PBEsol predicts that the W_{Sn} defect in kesterite CZTS (1 in 4) has a largest spin moment on one atom of 0.950 μB.

LDA predicts that the neutral V_{B} defect (site 2 of 2) in Al2BP3 (space group Cm, #8) (72-atom cell) has a largest spin moment on one atom of 0.161 μB.

rev-vdW-DF2 predicts that ReW2S6 (space group Cm, #8) has a calculated band gap of 0.00 eV.

PET-MAD-S 1.6 (machine-learned potential) predicts that HfYP2 (space group R-3m, #166) has a bulk modulus of 110 GPa.

PET-OMat-S (machine-learned potential) predicts that a (10-10)-oriented surface of Fe3Cr3GeAs2 (space group P-62m, #189) (20.4 Å film) has a surface energy of 1.65 J/m2.

B3PW91 predicts that Ir substituting for Ta in Ta2O5 (space group Cmmm) (1 in 8) has a calculated gap between filled and empty levels of 1.802 eV and a net spin moment of the cell of 1.995 μB.

r²SCAN predicts that a (001)-oriented surface of IrTi2Ge2 (space group C2/m, #12) (8.4 Å film) has a work function of 4.15 eV.

PBEsol predicts that YSr2O3 (space group C2/m, #12) has a volume of 15.4 Å³/atom.

HSE06 predicts that a (100)-oriented surface of HgTl2GeTe4 (space group I-42m, #121) (8.3 Å film) has a calculated band gap of 1.64 eV.

r²SCAN predicts that Al3Cu8Ru (space group P3m1, #156) has a lattice constant a of 4.112 Å and a lattice constant c of 10.06 Å.

revPBE0 predicts that Au4CsRbAsP (space group F222, #22) (remark: doubtful: it includes the strain energy of another functional's geometry) has an energy of mixing from RbCsAu4P2 and RbCsAu4As2 in the I-4m2 structure of 0.435 meV/atom.

PBEsol predicts that the (110) surface of MnFe3Co (space group Imm2) (4.0 Å film) (remark: doubtful) has a mean distance to the nearest neighbour of 2.350 Å, a distance between the film's outermost nuclei of 2.187 Å and a shortest distance between two atoms of 2.312 Å.

LDA gives RhZrMg (space group Pnma, #62) a density of states within about 0.4 eV of the Fermi level of 0.629 states/eV per atom.

HSE06 predicts that the Si_{Al} defect in AlCrZnS4 (space group Imma, #74) (1 in 4) (remark: doubtful: the moment doesn't fit the electron count, so bands are partly filled on this k-mesh) has a calculated widest gap near the Fermi level of 1.414 eV, a calculated gap between filled and empty levels of 0.000 eV, a net spin moment of the cell of 11.25 μB and a largest spin moment on one atom of 2.878 μB.

SCAN+rVV10 gives Ir substituting for Si in B20 NiSi (space group P213) (1 in 16) a density of states within about 0.4 eV of the Fermi level of 0.329 states/eV per atom.

PBEsol gives ZrPdGe (space group P21/m) (remark: without LO-TO splitting) a highest zone-center phonon frequency of 256 cm-1.

PBEsol predicts that Ga2Ge2O7 (space group C2/m, #12) has a transverse speed of sound in a polycrystal of 3.275 km/s and an elastic Debye temperature of 486.9 K.

LDA predicts that the Li_{Al} defect (4-fold site) in sillimanite (Al2SiO5) (1 in 8) has a net spin moment of the cell of 2.001 μB and a largest spin moment on one atom of 0.542 μB.

HSE06 gives the neutral V_{Se} defect (next to 3 Bi and 2 Sb) in a sheet of Bi2Sb2S3Se3 (30-atom cell) a calculated widest gap near the Fermi level of 1.126 eV and a calculated gap between filled and empty levels of 1.126 eV.

r²SCAN gives a (10-10)-oriented surface of Ti6N2O (space group P-31m, #162) (17.8 Å film) a density of states within about 0.2 eV of the Fermi level of 0.658 states/eV per atom.

PBEsol gives the neutral V_{Cl} defect (site 3 of 3) in FeCuCl3Br (space group P1, #1) (24-atom cell) a mean outward shift of the defect site's first shell of neighbours of 1.147 Å and a largest shift of a host atom of 1.508 Å.

r2SCAN+SOC gives the (110) surface of TaNbW2 (space group Fm-3m) (4.5 Å film) a work function of 4.63 eV.

PBEsol gives Pd3Au4Bi (space group I4/mmm) a density of states within about 0.4 eV of the Fermi level of 0.499 states/eV per atom.

SevenNet-l3i5 (machine-learned potential) gives a neutral Sn-on-Ge antisite in Sr2SnGe2 (space group P4/mbm) (30-atom cell, from the pure elements) (remark: doubtful: the cell's symmetry or starting geometry may have kept it from a lower structure) a formation energy of 0.02 eV.

PET-OMAD-S (machine-learned potential) predicts that a (001)-oriented surface of ScAsSe (space group Pnma, #62) (18.1 Å film) has a surface energy of 0.87 J/m2.

r²SCAN gives the neutral Ba_{i} defect in ordered Ba0.5Sr0.5Te (space group R-3m, #166) (28-atom cell) a largest shift of a host atom of 2.880 Å.

HSE06 predicts that the (11-20) surface of ZnGaAsS (space group R3m) (9.8 Å film) has a mean distance to the nearest neighbour of 2.349 Å, a distance between the film's outermost nuclei of 8.525 Å and a shortest distance between two atoms of 2.270 Å.

LDA predicts that the neutral F_{i} defect in ordered Sr0.75Ca0.25F2 (space group I4/mmm, #139) (48-atom cell, from the pure elements) (remark: doubtful: it includes the strain energy of another functional's geometry) has a formation energy of 0.29 eV.

PBEsol predicts that a (110)-oriented surface of AlCu4 (space group I4/m, #87) (12.2 Å film) has a calculated band gap of 0.00 eV.

PBEsol gives a 2D slab of germanium phosphide an ionization energy of 5.85 eV.

r²SCAN predicts that the neutral V_{Ru} defect in CuCo2Ru (space group P4/mmm, #123) (32-atom cell) has a density of states within about 0.4 eV of the Fermi level of 0.621 states/eV per atom, a spin polarisation near the Fermi level of -33.48 %, a net spin moment of the cell of 44.37 μB and a largest spin moment on one atom of 2.124 μB.

TASK gives a (100)-oriented surface of SrCl4 (space group P-1, #2) (10.2 Å film) an ionization energy of 7.77 eV.